Calculated properties

1,3-CHD* → cyclo[CH2CHCHCHCHCH]* + H* on the Mo(110) surface, chd: 1,3-cyclohexadiene; RPBE//rev-vdW-DF2 (remark: not checked against measurements); energy of reaction with all species adsorbed separately -0.53 eV
bare Ru(0001) surface, reaction MoCl5 → MoCl4* + Cl* (dissociative adsorption), periodic surface cell, 1.01 nm²; r2SCAN+rVV10 (remark: not checked against measurements; other bonds change too); reaction energy with the separated reactants as the zero of energy, to the product -6.46 eV